Task: estimate the DFT-r2SCAN result for MoNbRu₂ (I4/mmm) (sheared by +5.4% between the [001] and [110] axes).
Answer: electronic density of states near the Fermi level (within about 0.2 eV) 1.199 states/eV per atom, mean carrier speed at the Fermi energy 4.312 10⁵ m/s, total energy per atom referenced to zero strain 13.89 meV/atom and shearing stress (τ) 5.291 GPa

Task: estimate the DFT-r2SCAN result for a sheet of molybdic oxide (uniaxial strain εyy = -1%, y in-plane and ⊥ shortest lattice vector).
Answer: ionization potential (IP) 8.82 eV